DFT results

Co4 Fe1 Mn3 (P4/mmm), neutral antisite cobalt on the iron sublattice, 32-atom simulation cell | DFT (PBEsol) | density of states N(E) averaged over approximately E_F ± 0.4 eV: 0.882 states/eV per atom | spin polarization ratio near the Fermi energy: 38.83 % | total magnetization of the cell: 66.42 Bohr magnetons | largest on-site spin moment: 2.818 Bohr magnetons
Ta2Nb4As3P3 (Imm2), neutral As vacancy (site 1 of 3), 48-atom cell | DFT (LDA) | density of states N(E) averaged over approximately E_F ± 0.4 eV: 0.340 states/eV per atom
La4 Ni3 Sb8 (Fmm2), lead dopant on an antimony site (site 3 of 3), 1-in-16 replacement | DFT (PBEsol) | density of states N(E) averaged over approximately E_F ± 0.4 eV: 0.587 states/eV per atom
As2 La6 P3 Se1 (P-1), neutral missing phosphorus atom (site 1 of 2), 36-atom simulation cell | optB88-vdW | density of states N(E) averaged over approximately E_F ± 0.4 eV: 0.318 states/eV per atom
B2 CoAl (Pm-3m), Mn substituting for Al, 3.12% Mn | DFT (PBEsol) | density of states N(E) averaged over approximately E_F ± 0.4 eV: 0.492 states/eV per atom | spin polarization ratio near the Fermi energy: 9.36 % | total magnetization of the cell: 4.98 Bohr magnetons | largest on-site spin moment: 2.964 Bohr magnetons
Ba2 Ca1 Sr1 (P4/mmm) | DFT (PBEsol) | density of states N(E) averaged over approximately E_F ± 0.4 eV: 1.493 states/eV per atom
S3 Se1 Sn1 Ta1 (P3m1) | r²SCAN+rVV10 | density of states N(E) averaged over approximately E_F ± 0.4 eV: 0.285 states/eV per atom
C2 Ge1 Si11 (Cm), neutral missing silicon atom (site 11 of 11), 28-atom simulation cell | DFT (LDA) | density of states N(E) averaged over approximately E_F ± 0.4 eV: 0.154 states/eV per atom
Ag1 In1 Sn1 (P2/m), neutral missing indium atom, 24-atom simulation cell | DFT (PBEsol) | density of states N(E) averaged over approximately E_F ± 0.4 eV: 0.395 states/eV per atom
Fe1 Pd6 Zn5 (C2/m), neutral missing zinc atom (next to 8 Pd and 4 Zn), 24-atom simulation cell | vdW-DF-cx | density of states N(E) averaged over approximately E_F ± 0.4 eV: 0.429 states/eV per atom | spin polarization ratio near the Fermi energy: -45.92 % | total magnetization of the cell: 7.127 Bohr magnetons | largest on-site spin moment: 3.200 Bohr magnetons
Mg1 Pd12 Zr3 (P4/mmm) | r²SCAN-L | density of states N(E) averaged over approximately E_F ± 0.4 eV: 0.365 states/eV per atom
Al2 Fe1 (Fd-3m), neutral missing iron atom, 24-atom simulation cell | PBEsol+SOC (remark: doubtful) | density of states N(E) averaged over approximately E_F ± 0.4 eV: 0.650 states/eV per atom | total magnetization of the cell: 1.881 Bohr magnetons | largest on-site spin moment: 1.320 Bohr magnetons | magnitude of the largest atomic orbital magnetic moment: 0.062 Bohr magnetons
Ba1 Pd1 Sn3 (I4mm), neutral palladium interstitial, 25-atom simulation cell | BEEF-vdW | density of states N(E) averaged over approximately E_F ± 0.4 eV: 0.339 states/eV per atom
Fe1 Sb2 Se4 (P-1), phosphorus dopant on a selenium site (site 2 of 4), 1-in-16 replacement | DFT (PBEsol) (remark: not the ground state; doubtful) | density of states N(E) averaged over approximately E_F ± 0.4 eV: 0.612 states/eV per atom | spin polarization ratio near the Fermi energy: -11.57 % | total magnetization of the cell: 2.554 Bohr magnetons | largest on-site spin moment: 2.592 Bohr magnetons
C6 Hf1 Nb2 Ti3 (C2/m), neutral antisite titanium on the niobium sublattice, 36-atom simulation cell | r²SCAN+SOC | density of states N(E) averaged over approximately E_F ± 0.4 eV: 0.241 states/eV per atom
Ba2 Cu1 Sn4 Zn3 (C222) | DFT (PBEsol) | density of states N(E) averaged over approximately E_F ± 0.4 eV: 0.318 states/eV per atom
Au4 Ti1 (C2/m), tin dopant on a gold site, 1-in-24 replacement | hybrid DFT (HSE06) | density of states N(E) averaged over approximately E_F ± 0.4 eV: 0.454 states/eV per atom
Nb2 V1 W1 (P4/mmm), manganese dopant on a vanadium site, 1-in-8 replacement | DFT (r2SCAN) (remark: not the ground state; doubtful) | density of states N(E) averaged over approximately E_F ± 0.4 eV: 1.121 states/eV per atom
Pd5 Sc1 Te1 (P4/mmm) | r²SCAN+SOC | density of states N(E) averaged over approximately E_F ± 0.4 eV: 0.358 states/eV per atom
Ir1 Pt20 Rh15 (Cm) | hybrid DFT (HSE06) | density of states N(E) averaged over approximately E_F ± 0.4 eV: 1.139 states/eV per atom
Al1 Ir3 V2 (P4/mmm), tin dopant on an aluminum site, 1-in-4 replacement | WC | density of states N(E) averaged over approximately E_F ± 0.4 eV: 0.799 states/eV per atom
Fe1 Ge1 Mg2 Rh4 (P4/mmm), neutral missing iron atom, 32-atom simulation cell | v2-sregTM | density of states N(E) averaged over approximately E_F ± 0.4 eV: 0.407 states/eV per atom | spin polarization ratio near the Fermi energy: 4.34 % | total magnetization of the cell: 13.29 Bohr magnetons | largest on-site spin moment: 3.316 Bohr magnetons
cubic BaNbO3, antimony dopant on a niobium site, 1-in-7 replacement | r²SCAN+SOC | density of states N(E) averaged over approximately E_F ± 0.4 eV: 0.222 states/eV per atom
Ge2 Mg1 Rh2 Sr1 (P4mm), neutral missing rhodium atom, 24-atom simulation cell | WC | density of states N(E) averaged over approximately E_F ± 0.4 eV: 0.451 states/eV per atom